ScAuGe in P4/nmm, (100) surface, 4.8 Å film by DFT-PBE → mean distance to the closest neighbouring atom 2.695 Å, film thickness (nucleus to nucleus) 3.356 Å, shortest nearest-neighbor distance 2.610 Å
sudburyite (PdSb) in #194, palladium-site zinc, substitution level 1/16 by PET-MAD-S 1.6 (machine-learned potential) → ΔE<sub>sub</sub> 0.8 eV
Nb<sub>2</sub>TiTaO<sub>8</sub> in #47 by LAK → electronic density of states near the Fermi level (within about 0.4 eV) 0.416 states/eV per atom, spin polarisation near the Fermi level 45.22 %, maximum local spin moment 0.659 μ_B
SnGeSb<sub>4</sub>Se<sub>8</sub> in #12, 2D form, number of layers: 1 by DFT-HSE06 → calculated smallest direct gap 1.073 eV
rock salt PbS, (001) surface, 8.9 Å thick layer by HSE06@PBE → E<sub>vac</sub> − E<sub>CBM</sub> 3.3 eV; vs observed: PbS (Fm-3m): electron affinity = 4.6 eV (300 K)
orthorhombic SnAg<sub>3</sub>, (100) surface, 11.9 Å thick layer by PBE+D3 → work function 4.4 eV
ScAuO<sub>2</sub> in #166, scandium-site lead, substitution level 1/7 by DFT-PBEsol → ΔE<sub>sub</sub> 7.5 eV
hexagonal LiO by DFT-PBE → effective mass of electrons 0.91 mₑ
Li<sub>2</sub>CPN in #42 by DFT-r2SCAN (remark: doubtful: it includes the strain energy of another functional's geometry) → E<sub>mix</sub> (ref. Li<sub>2</sub>CN<sub>2</sub> and Li<sub>2</sub>CP<sub>2</sub>, both I4/mmm) 53.70 meV/atom
HfZrBa<sub>2</sub>O<sub>6</sub> in #123 by MACE-MPA-0 (machine-learned potential) → volume 15 Å^3/atom
Mo<sub>2</sub>W<sub>2</sub>STe<sub>7</sub> in #6, neutral vacancy on the tungsten sublattice (10-fold site), 24-atom simulation cell, with respect to the elemental phases by rev-vdW-DF2 → formation energy 2.7 eV
GeSi<sub>3</sub>O<sub>8</sub> in #47, neutral vacancy on the silicon sublattice (site 3 of 3), 36-atom supercell by DFT-PBEsol → average outward displacement of the defect's nearest neighbors 0.138 Å, largest displacement magnitude among host-lattice atoms 0.164 Å
GaS in #166, 2D form, 3 layers thick by r2SCAN+D3(BJ) → E<sub>vac</sub> − E<sub>CBM</sub> 3.7 eV
4H-SnS<sub>2</sub>, 2D form, number of layers: 1 by r2SCAN+D3(BJ) → valence band maximum below the vacuum level 7.1 eV; vs observed: SnS2 (P-3m1): ionisation energy = 6.54 eV
Zr<sub>3</sub>CN in #161, nitrogen-site selenium, substitution level 1/6 by MACE-MPA-0 (machine-learned potential) → ΔE<sub>sub</sub> 2.3 eV
NbP in #109 by revPBE (remark: doubtful: it includes the strain energy of another functional's geometry) → E<sub>form</sub> -1.0 eV per atom